Simulation summary

Compound & Space group & System & lab value & Theory & Calculated direct band gap [eV] \\
\hline
ordered InSe$_{0.5}$S$_{0.5}$ & No. 8 & - & - & revPBE+D3(BJ) & 0.703 \\
chalcopyrite CuInSe2 & I-42d & (110) surface, 8.2 Å film & bulk CuInSe2 (chalcopyrite, I-42d): band gap = 1.04 eV & PBE+D3 & 0.677 \\